the reaction cyclo[CH(SiI2)CHCHCHCH]* → (Cp)* + SiI2* on Ni-terminated δ-Ni2Si(100) (axes b < a < c); optB88-vdW//rev-vdW-DF2 (remark: not checked against measurements; a bond is so stretched that an adsorbate may be little more than its pieces); reaction energy E_rxn, non-interacting separate adsorbates: 0.01 eV
reaction Ir(CH2CHCH2)2* + H* → Ir(CH2CHCH2)* + CH3CHCH2* on the Ir(211) surface; r2SCAN+rVV10//rev-vdW-DF2 (remark: this method puts whole depositions too far uphill); reaction energy E_rxn, non-interacting separate adsorbates: 0.20 eV
non-crystalline InGaZnO4, reaction Ga-O + H2 → Ga-H + H-O of one molecule with one Ga-O bond, 3-bond average, typical sites; r2SCAN on r2SCAN+rVV10 geometries (remark: the same calculation in r2SCAN+rVV10 missed its lab check on reaction energies; a learned potential made the glass; the search is unsure in glasses with a metal; reducing the cations instead may be far more favourable; at some sites the attacked bond doesn't fully break); ΔE_r with respect to the isolated gas molecule and the empty glass host (exothermic if < 0): 1.05 eV
a-HfO2 with an OH site density of 6.7 sites/nm², reaction OH* + BuNH2 → C4H10N* + H2O (BuNH2 = butylamine), slab cell with a surface area of 1.19 nm²; optB88-vdW//r2SCAN+rVV10 (remark: not checked against measurements; one patch of a glass that a learned potential made); energy change of reaction from isolated reactants to adsorbed products: -0.40 eV; reaction energy between isolated reactants and isolated products: 0.47 eV; desorption energy E_des of the gas-phase product: 0.86 eV
the reaction Ni(CH2CHCH2)(Cp)* + H* → Ni(Cp)* + CH3CHCH2* on Al/Ni-terminated NiAl(110); r2SCAN+rVV10//rev-vdW-DF2 (remark: this method puts whole depositions too far uphill); reaction energy E_rxn, non-interacting separate adsorbates: -1.56 eV
H transfer from adsorbed SiH3N(CH3)2 to the Si/Ti-terminated C54-TiSi2(131) surface (unit cell with a < b < c) to give SiH2N(CH3)2* and H*; RPBE//rev-vdW-DF2 (remark: not checked against measurements); reaction energy E_rxn, non-interacting separate adsorbates: -0.65 eV
otherwise H-saturated Si(001)-2×1 with in-plane strain ε∥ = −3.0%, reaction Cl* + H* → HCl(g) (recombinative desorption; both atoms leave one Si atom) with both atoms from the first of two neighbouring top atoms that aren't dimerised (SiH-Cl and SiH-H), lateral cell area of 2.22 nm²; ωB97M-V//r2SCAN+rVV10 with a CCSD(T) cluster correction (remark: not checked against measurements); reaction energy ΔE_r to the isolated products: 2.45 eV; reaction energy, final state = products on the surface before desorption: 2.26 eV; desorption energy E_des (gaseous product): 0.19 eV
β-Si3N4(0001) with 6.0 NH2 and 6.0 NH per nm², reaction N-H* + N-SiH2(NHtBu)* → (N)2SiH2* + tBuNH2 (later ligand exchange; following N-H* + SiH2(NHtBu)2 → N-SiH2(NHtBu)* + tBuNH2; the grafted Si is bonded to one NH of the surface), 1.50 nm² cell; RPBE//r2SCAN+rVV10 (remark: not checked against measurements); reaction energy ΔE_r to the isolated products: 0.23 eV; reaction energy, final state = products on the surface before desorption: 0.39 eV; desorption energy E_des (gaseous product): -0.16 eV
CH3N* → CH3* + N* on Cu(111); r2SCAN+rVV10//rev-vdW-DF2 (remark: not checked against measurements); reaction energy E_rxn, non-interacting separate adsorbates: 1.20 eV
reaction Co(C2H5)Cl* + H* → CoCl* + C2H6* on the Co(0001) surface; r2SCAN+rVV10//rev-vdW-DF2 (remark: this method puts whole depositions too far uphill); reaction energy E_rxn, non-interacting separate adsorbates: 0.21 eV
RuCl2* → RuCl* + Cl* on Ru(0001); optB88-vdW//rev-vdW-DF2 (remark: this method puts whole depositions too far uphill); reaction energy E_rxn, non-interacting separate adsorbates: -0.29 eV
the reaction CH3* → CH2* + H* on Pt(111); RPBE//rev-vdW-DF2 (remark: not checked against measurements); reaction energy E_rxn, non-interacting separate adsorbates: 0.28 eV
surface decomposition of SiF2I* to SiF2* + I* on the Si termination of CoSi2(111); r2SCAN+rVV10//rev-vdW-DF2 (remark: not checked against measurements); reaction energy E_rxn, non-interacting separate adsorbates: -0.43 eV
surface dissociation step CH3C(CH2)OH* + * → CH3C(CH)OH* + H* on Ni/Si-terminated NiSi(111); r2SCAN+rVV10//rev-vdW-DF2 (remark: not checked against measurements); reaction energy E_rxn, non-interacting separate adsorbates: -0.05 eV
O elimination from cyclo[CH(O)CH2CH2CHCHCH]* on W(110) to give chd* + O*, chd: 1,3-cyclohexadiene; optB88-vdW//rev-vdW-DF2 (remark: not checked against measurements); reaction energy E_rxn, non-interacting separate adsorbates: -1.36 eV
the reaction (CH3)2NNH2* → CH3N(CH2)NH2* + H* on Rh(111); optB88-vdW//rev-vdW-DF2 (remark: not checked against measurements); reaction energy E_rxn, non-interacting separate adsorbates: -0.17 eV
loss of the acac ligand from Al(acac)Cl2* yielding AlCl2* + acac* on the Al/Sc termination of Al3Sc(111), acac: acetylacetonate; rev-vdW-DF2 (remark: this method puts whole depositions too far uphill); reaction energy E_rxn, non-interacting separate adsorbates: 0.39 eV
surface dissociation step CH2C* + * → CHC* + H* on Al/Rh-terminated RhAl(110); r2SCAN+rVV10//rev-vdW-DF2 (remark: not checked against measurements); reaction energy E_rxn, non-interacting separate adsorbates: -0.22 eV
clean Si(001)-(2×1) capped with a single atomic layer of Ge, reaction P (adatom) + Ge (top layer) → P (top layer) + Ge (adatom) (an adatom's exchange into the top layer), lateral cell area of 2.36 nm²; rev-vdW-DF2//r2SCAN+rVV10 (remark: not checked against measurements); reaction energy ΔE: -0.43 eV
surface dissociation step BBB* + * → B2* + B* on Al/Co-terminated CoAl(110); RPBE//rev-vdW-DF2 (remark: not checked against measurements; the surface itself rearranges); reaction energy E_rxn, non-interacting separate adsorbates: 0.92 eV
reaction Ti(N(CH3)2)2(NH)Cl* → Ti(N(CH3)2)2NCl* + H* on N/Ti-terminated TiN(100); rev-vdW-DF2 (remark: this method puts whole depositions too far uphill); reaction energy E_rxn, non-interacting separate adsorbates: 0.90 eV
non-crystalline RuO2 skin on Ru(0001) carrying 3.8 OH groups per nm² (native oxide of ruthenium, modelled), reaction [C4H12NSi]* + Ru(tmm)(CO)3 → [C4H12NSi]Ru(tmm)(CO)2* + CO (Ru(tmm)(CO)3 = tricarbonyl(trimethylenemethane)ruthenium) at a full inhibitor layer of bis(dimethylamino)dimethylsilane (bound by SiMe2(NMe2)2 + H* → SiC4H12N* + C2H7N; 1.9 per nm²), less one molecule per cell,, slab cell with a surface area of 1.57 nm²; optB88-vdW//r2SCAN+rVV10 (remark: not checked against measurements; its electronic state is in doubt; one patch of a glass that a learned potential made; the separated products may be too high); reaction energy between isolated reactants and isolated products: 0.94 eV
elementary step H2* → 2H* on Mo(321) with a H precoverage of 13.5 × 10¹⁴ atoms/cm², lateral cell area: 1.11 nm²; rev-vdW-DF2 (remark: not checked against measurements); reaction energy E_rxn, non-interacting separate adsorbates: -0.64 eV
methylated amorphous SiO2 with 2.8 Si-CH3/nm² and 1.4 OH/nm² (model of SiOCH), reaction O-H* + CoCp(CO)2 → O-Co(CO)2* + CpH (CoCp(CO)2 = dicarbonyl(cyclopentadienyl)cobalt), slab cell with a surface area of 1.45 nm²; rev-vdW-DF2//r2SCAN+rVV10 (remark: not checked against measurements; one patch of a glass that a learned potential made; the slab may have a lower form); energy change of reaction from isolated reactants to adsorbed products: 0.80 eV